Calculated properties

Task: estimate the LDA result for neutral rhodium on the aluminum site (8-fold site) in Rh3NiAl4 [P4/mmm] (32-atom cell).
Answer: density of states within about 0.4 eV of the Fermi level 0.475 states/eV per atom

Task: estimate the SCAN result for PtRh3Al4 [Im-3m].
Answer: volume 13.2 Å³/atom

Task: estimate the HSE06 result for a neutral vacant thallium site in NaTlCdTe2 [C2/m] (30-atom cell) (remark: doubtful: the k-mesh, or the interpolation on it, may be too coarse).
Answer: computed widest gap near the Fermi level 1.667 eV

Task: estimate the r2SCAN result for TiCu3Al2 [P6_3/mmc].
Answer: lattice constant a 4.103 Å and lattice constant c 11.10 Å

Q: What does PBEsol give for gallium on the antimony site in La5Sb3 [P6_3/mcm] (1 in 12)?
A: The density of states within about 0.4 eV of the Fermi level is 1.076 states/eV per atom.

Task: estimate the EV93 result for AgCo3CuAl3 [P4mm].
Answer: net magnetic moment 0.50 μB/atom

Task: estimate the r2SCAN result for RuZn6 [Fm-3m].
Answer: density of states within about 0.4 eV of the Fermi level 0.337 states/eV per atom

Q: What does MS1 give for a neutral vacant niobium site (site 1 of 3) in SrNb7O9 [P4/mmm] (34-atom cell, from the pure elements) (remark: doubtful: it includes the strain energy of another functional's geometry)?
A: The formation energy is 1.40 eV.

Q: What does HSE06 give for KPbF2Br [Cmcm]?
A: The computed smallest direct gap is 5.264 eV.

Q: What does PBEsol give for tin on the gallium site in LaRh2GaGe [I4mm] (1 in 5)?
A: The density of states within about 0.4 eV of the Fermi level is 0.503 states/eV per atom.

Q: What does r2SCAN give for arsenic on the phosphorus site in CaAuP [P6_3/mmc] (1 in 8)?
A: The lattice constant a is 4.283 Å, the lattice constant c is 7.953 Å, the mean distance from the doped site to its 3 nearest neighbours is 2.563 Å and the change in volume per atom is 0.977 %.

Q: What does r2SCAN give for calcium carbonate (CaCO3) [P-1]?
A: The computed widest gap near the Fermi level is 5.490 eV and the computed gap between filled and empty levels is 5.490 eV.

Q: What does r2SCAN give for Cu substituting for Ni in Rh2PtNi [P4/mmm] (1 in 8)?
A: The lattice constant a is 3.768 Å, the lattice constant c is 3.812 Å, the mean distance from the doped site to its 12 nearest neighbours is 2.687 Å and the change in volume per atom is 0.186 %.

Task: estimate the PBEsol result for the (100) surface of ZrCuSiP [P4/nmm] (7.1 Å film).
Answer: density of states within about 0.2 eV of the Fermi level 0.508 states/eV per atom

Q: What does r2SCAN give for CaZnSi [P6_3/mmc]?
A: The density of states within about 0.4 eV of the Fermi level is 0.238 states/eV per atom.

Q: What does PBEsol give for Cd substituting for W in BaWO4 [C2/c] (1 in 4)?
A: The net spin moment of the cell is 3.999 μB and the largest spin moment on one atom is 0.701 μB.

Q: What does HSE06 give for the Ti4NbGe3(101) surface [I4/mcm] (9.0 Å film) (remark: doubtful: it includes the strain energy of another functional's geometry)?
A: The surface energy is 1.91 J/m2.

Q: What does MACE-MPA-0 (machine-learned potential) give for ruthenium on the iron site in ScFeCo2Sb2 [Pmn2_1] (1 in 4)?
A: The substitution energy is 0.31 eV.

Q: What does MACE-MPA-0 (machine-learned potential) give for a neutral vacant tin site (site 2 of 2) in MgZnSn3O8 [Cm] (26-atom cell, from the pure elements)?
A: The formation energy is 10.07 eV.

Task: estimate the r²SCAN+rVV10 result for tellurium on the aluminum site in rhombohedral perovskite BiAlO3 (1 in 8).
Answer: substitution energy 9.89 eV

Task: estimate the PBEsol+U result for Li2UBr6 [C2/m].
Answer: net magnetic moment 0.22 μB/atom

Q: What does HSE06 give for a neutral vacant sulfur site (site 3 of 5) in In2S5 [Cc] (28-atom cell, In-rich) (remark: doubtful: this method may have relaxed the cell to another structure than the given one)?
A: The formation energy is 0.06 eV.

Task: estimate the PBEsol result for neutral rhodium on the molybdenum site (site 1 of 2) in Mo2IrRh [Pmm2] (32-atom cell, from the pure elements).
Answer: formation energy -0.10 eV

Task: estimate the r2SCAN result for germanium on the silicon site (site 1 of 2) in Nb2IrPdSi2 [Pmc2_1] (1 in 8).
Answer: lattice constant a 3.794 Å, lattice constant b 7.372 Å, lattice constant c 6.437 Å, mean distance from the doped site to its 9 nearest neighbours 2.624 Å and change in volume per atom 0.660 %